Task: estimate the transition-state theory on optB88-vdW//r²SCAN+rVV10 result for MoO2Cl2 adsorbed on a full inhibitor layer of 1,3-dimethylimidazol-2-ylidene (bound by IMe + H* → C5H9N2*; 0.7 per nm²) on amorphous SiO2 with 4.1 OH per nm² (1.45 nm² cell, gas at 10 Pa) (remark: not checked against measurements; one patch of a glass that a learned potential made; the slab has a lower form; with estimated vibrations).
Answer: lg θ_eq for molecular adsorption at 400 °C, with no reactions considered -2.8